1. gas-phase reaction e + HfBr → Hf⁺ + Br + 2e: r2SCAN-D4//ωB97X-D3(BJ) (remark: not checked against measurements; includes a large, rough spin-orbit shift; an atom's spin-orbit lowering may be too small) 0 K thermochemical limit for the reaction 10.97 eV
2. gaseous BiMe2Et: PBE0-D3(BJ) shortest Bi-C bond length (center to ligand) 2.252 Å, longest Bi–C coordination distance at the Bi center 2.262 Å, central Bi atomic charge from intrinsic atomic orbitals 0.70 e, QTAIM atomic charge q(Bi) at the central atom 0.93 e
3. aqueous acidic Si–N hydrolysis in a silicon nitride cluster model (ring Si(OH)₂NH(SiH₂NH), site Si(OH)₂-NH, acid H₃O⁺), with 3 extra explicit water molecules and 1 M etchant, via an associative route: ωB97M-V/SMD//B3LYP-D4 (remark: this method missed its lab check; ωB97M-V's Si-N barriers are far below those from measured etch rates) gas-phase electronic energy component of the Gibbs free energy of activation at 25 °C -88.4 kJ/mol, continuum solvation component of the Gibbs free energy barrier at 25 °C 30.3 kJ/mol, ΔZPVE term in ΔG‡ (25 °C) 11.7 kJ/mol, thermal enthalpy term in the activation free energy at 25 °C 0.0 kJ/mol, −TΔS‡ at 25 °C 52.0 kJ/mol
4. PH₃/W(110), clean surface, not dissociated, surface concentration 0.88E14 cm-2: vdW-DF2 (remark: at best metastable, as a reacted form is lower in r2SCAN+rVV10) min. d(P–W), adsorbate P to surface W 2.56 Å
5. cubic elemental silicon (space group Fd-3m), Sb dopant on the Si lattice site at the Shockley partial with 30° between its line and Burgers vector, Burgers vector 1/6⟨112⟩, line along ⟨110⟩, glide plane (111), core structure: glide set, with its core atoms paired along the line, one defect per 15.4 Å of line: r2SCAN (remark: this method missed its lab check) dislocation binding energy for a Fermi level 0.14 eV above the valence band maximum, positive if attractive 0.22 eV, dislocation binding energy for a Fermi level 0.73 eV above the valence band maximum, positive if attractive 0.22 eV
6. reaction [Fe(H₂O)₆]³⁺ + C₆H₄O₂²⁻ ⇌ [Fe(C₆H₄O₂)(H₂O)₄]⁺ + 2 H₂O in aqueous solution, ligand, in any protonation state: catecholate: ωB97M-V/C-PCM//B3LYP-D4 with no outer waters (remark: the same calculation in ωB97M-V/SMD missed its lab check; a ligand is largely a radical, so the oxidation state is only formal) binding constant expressed as log10 K at 25 °C 73.0
7. pristine C54 TiSi₂(001), Cl atom (in Cl2HSi; bonded to Si, and to Ti of the surface; one of 2 alike) of reacted SiHCl3 (split into Cl2HSi (on Si and Ti) and Cl (on Ti)), at a coverage of 0.64/nm²: r2SCAN ΔSCF on r2SCAN+rVV10 geometries (remark: its lab check passed, but had no case like this; the thin slab distorts; the surface is metastable, as it has a lower form; other products may be lower) E_B(Cl 2p3/2) (E_F = 0, calibrated to one experimental line) 200.24 eV
8. the reaction CH2CHCH2* → CH2CHCH* + H* on Si-terminated CoSi2(111) precovered with 16.1 Si per nm², 1.12 nm² cell: r2SCAN+rVV10//rev-vdW-DF2 (remark: the same calculation in rev-vdW-DF2 missed its lab check on clean surfaces' barriers; the clean surface was searched harder than the layer) ΔE_a,app (covered − clean), with gas-phase reference states 0.16 eV
9. monoclinic (P21/c) HfO2 with Gd on 3.12% of the cation sites and F on 1.56% of the anion sites, stress-free, one quasi-random Hf31GdO63F cell: r2SCAN+rVV10 (remark: not checked against measurements) orientationally averaged ε_∞ 4.54
10. gaseous ReBr, name: rhenium monobromide: PBE0-D3(BJ)//ωB97X-D3(BJ) (remark: a ground state's spin is unsure) electronic energy difference E(quintet) − E(septet) 0.29 eV
11. aqueous Si-N scission of Si(OH)₃-NH₂ (SiN cluster model) by 2 HF, 3 additional explicit water molecules, 1 M preassociated etchant, associative pathway: r2SCAN-D4/SMD//B3LYP-D4 (remark: this method missed its lab check; ωB97M-V's Si-N barriers are far below those from measured etch rates) largest free energy barrier at 25 °C measured from the reactants or any preceding minimum 16.0 kJ/mol, log10 of the pseudo-first-order Eyring rate constant per bond in s⁻¹ at 25 °C and 1 mol/L preassociated etchant 10.0
12. amorphous In-Ga-O with In:Ga = 1:1, In atom (bonded to 6 O at 2.07 to 2.59 Å), sample 2, generated by quenching, no defect introduced: r2SCAN (remark: such values missed their lab check, which had only other elements; a learned potential made the glass) ¹¹⁵In NMR quadrupolar coupling parameter C_Q -243 MHz, quadrupolar asymmetry 0.75
13. InGaZnO₄ in the amorphous phase, O atom (neighbours Zn at 1.89 Å (which has 4 O), Ga at 1.97 Å (4 O), In at 2.37 Å (6 O), In at 2.37 Å (6 O); 1.89 Å from the defect) at an O vacancy (charge 0; the missing O was bonded to 1 In and 2 Ga; nearest metals Ga at 1.6 Å, Ga at 1.8 Å, In at 2.3 Å, Zn at 2.9 Å and Zn at 3.0 Å), broadening of 1 eV, energy axis shifted so the ZnO peak matches experiment: r2SCAN with a full core hole (remark: not checked against measurements; a learned potential made the glass) peak absorption cross section at the oxygen K edge (1st peak out of 3) 0.99 Mb, σ_abs at O K-edge peak 2 of 3 0.65 Mb, σ_peak (O K-edge XAS, peak 3 of 3) 0.73 Mb
14. reaction Ru(Me-amd)* + H* → Ru* + HMe-amd* on Ru(10-15), HMe-amd: N,N'-dimethylacetamidine, Me-amd: N,N'-dimethylacetamidinate: RPBE//rev-vdW-DF2 (remark: this method puts whole depositions too far uphill) energy change of the surface reaction, each species adsorbed on its own 0.45 eV
15. fluorinated (110) face of rutile-phase SnO₂ carrying 4.7 terminal and 4.7 bridging fluorine atoms per square nanometer: PBEsol ΔSCF on r2SCAN+rVV10 geometries (remark: its lab check passed, but had no case like this; its calibration, in a metal, may not carry over) BE(Sn 3d5/2) relative to E_vac for interior atoms ~7 Å beneath the surface (single-line experimental calibration) 494.28 eV
16. asymmetric 48.9° grain boundary (1 -4 0)/(-10 -2 7) (Σ51) in fluorite AuAl2: PBEsol + Landauer transport (remark: the same calculation in r2SCAN missed its lab check on pure metals' clean boundaries) Sharvin-corrected specific resistance 1.17 fΩ m², ⟨R⟩ for electrons impinging from the (1 -4 0) grain 46.7 %, ⟨R⟩ for electrons impinging from the (-10 -2 7) grain 45.9 %, Landauer conductance per unit area 0.3953 ×10¹⁵ S/m²